According to PET-MAD-S 1.6 (machine-learned potential), Zn<sub>8</sub>Ge in #139 (remark: without LO-TO splitting) has a highest zone-center phonon frequency of 153 cm-1.

At the PET-OMat-S (machine-learned potential) level, TiPt5P in P4/mmm (remark: without LO-TO splitting) shows a highest zone-center phonon frequency of 325 cm-1.

According to PET-OMat-S (machine-learned potential), Nb<sub>4</sub>CrOsB<sub>4</sub> in #83 (remark: without LO-TO splitting) has a highest zone-center phonon frequency of 607 cm-1.

At the PET-MAD-S 1.6 (machine-learned potential) level, CsNa2PO4 in I-42m (remark: without LO-TO splitting) shows a highest zone-center phonon frequency of 966 cm-1.

According to r²SCAN, SrAuTeF in P4/nmm (remark: without LO-TO splitting) has a highest zone-center phonon frequency of 254 cm-1.

According to PET-OMAD-S (machine-learned potential), AuZn2Pb in P4/mmm (remark: without LO-TO splitting) has a highest zone-center phonon frequency of 151 cm-1.

According to PET-OMAD-S (machine-learned potential), La4SbP2Te in P2/m (remark: without LO-TO splitting) has a highest zone-center phonon frequency of 230 cm-1.

At the MACE-MPA-0 (machine-learned potential) level, La<sub>5</sub>CoSn in #123 (remark: without LO-TO splitting) shows a highest zone-center phonon frequency of 100 cm-1.

According to r²SCAN, CuHf in #221 (remark: without LO-TO splitting) has a highest zone-center phonon frequency of 145 cm-1.

At the SevenNet-0 (machine-learned potential) level, Co<sub>8</sub>Mn<sub>3</sub>FeGa<sub>4</sub> in #221 (remark: without LO-TO splitting) shows a highest zone-center phonon frequency of 258 cm-1.

At the r²SCAN level, VCrCo<sub>6</sub> in #187 (remark: without LO-TO splitting) shows a highest zone-center phonon frequency of 321 cm-1.

At the PET-OMAD-S (machine-learned potential) level, BeMg<sub>4</sub>Se<sub>5</sub> in #82 (remark: without LO-TO splitting) shows a highest zone-center phonon frequency of 445 cm-1.

According to SevenNet-0 (machine-learned potential), In<sub>2</sub>ZnSnSe<sub>4</sub> in #121 (remark: without LO-TO splitting) has a highest zone-center phonon frequency of 220 cm-1.

At the PBEsol level, FeNi<sub>3</sub>S<sub>4</sub> in #215 (remark: without LO-TO splitting) shows a highest zone-center phonon frequency of 405 cm-1.

According to PBEsol, BaLaFeSnO<sub>6</sub> in #7 (remark: not the ground state; without LO-TO splitting) has a highest zone-center phonon frequency of 654 cm-1.

According to LDA, HfAuAg in #107 (remark: without LO-TO splitting) has a highest zone-center phonon frequency of 185 cm-1.

At the PET-OMat-S (machine-learned potential) level, Na<sub>3</sub>Ca<sub>3</sub>Sb<sub>2</sub>Bi in #189 (remark: without LO-TO splitting) shows a highest zone-center phonon frequency of 211 cm-1.

At the PET-OMAD-S (machine-learned potential) level, Ba<sub>4</sub>Ga in #87 (remark: without LO-TO splitting) shows a highest zone-center phonon frequency of 113 cm-1.

According to PET-MAD-S 1.6 (machine-learned potential), MgAu4In2 in I4/mmm (remark: without LO-TO splitting) has a highest zone-center phonon frequency of 211 cm-1.

According to MACE-MPA-0 (machine-learned potential), TaWO<sub>5</sub> in #15 (remark: without LO-TO splitting) has a highest zone-center phonon frequency of 870 cm-1.

At the SevenNet-0 (machine-learned potential) level, CsCuF<sub>4</sub> in #123 (remark: without LO-TO splitting) shows a highest zone-center phonon frequency of 506 cm-1.

At the MACE-MPA-0 (machine-learned potential) level, Y<sub>8</sub>InSb<sub>3</sub>Te<sub>4</sub> in #166 (remark: without LO-TO splitting) shows a highest zone-center phonon frequency of 161 cm-1.

At the PBEsol level, NbB<sub>12</sub> in #225 (remark: without LO-TO splitting) shows a highest zone-center phonon frequency of 1139 cm-1.

At the SevenNet-l3i5 (machine-learned potential) level, Sn6Ge5Si in P3m1 (remark: without LO-TO splitting) shows a highest zone-center phonon frequency of 297 cm-1.

According to MACE-MPA-0 (machine-learned potential), V<sub>2</sub>NiRh in #63 (remark: without LO-TO splitting) has a highest zone-center phonon frequency of 235 cm-1.

At the PET-OMat-S (machine-learned potential) level, CrFe2Si3 in Cmmm (remark: without LO-TO splitting) shows a highest zone-center phonon frequency of 451 cm-1.

At the vdW-DF2 level, IrTeBr in P3m1 (remark: without LO-TO splitting) shows a highest zone-center phonon frequency of 201 cm-1.

At the PBEsol level, YHg2Al2 in I4/mmm (remark: without LO-TO splitting) shows a highest zone-center phonon frequency of 283 cm-1.

At the HSE06 level, Zr<sub>6</sub>CBi in #148 (remark: without LO-TO splitting) shows a highest zone-center phonon frequency of 614 cm-1.

At the SevenNet-l3i5 (machine-learned potential) level, Ti<sub>5</sub>NbFe<sub>6</sub> in #71 (remark: without LO-TO splitting) shows a highest zone-center phonon frequency of 272 cm-1.

According to PBEsol, AuPd<sub>4</sub>In in #65 (remark: without LO-TO splitting) has a highest zone-center phonon frequency of 198 cm-1.

At the PBEsol level, Mn4CoPtNi4 in P4/m (remark: not the ground state; without LO-TO splitting) shows a highest zone-center phonon frequency of 288 cm-1.